DFT results

PET-OMat-S+D3(BJ) (machine-learned potential) predicts that an ultrathin sheet of In$_5$GaTe$_6$ (remark: doubtful: the cell and its end members may not have kept one structure) has an energy of mixing from GaTe and InTe as such sheets of 4.745 meV/atom.